Computed values

r2SCAN gives Al at the Σ5 (310)[001] symmetric tilt grain boundary in bcc Mo (substituting on the most compressed Mo site, one solute atom per 0.78 nm²) (remark: this method missed its lab check) a solute binding energy relative to a substitutional site in bulk Mo, negative if bound of 0.13 eV.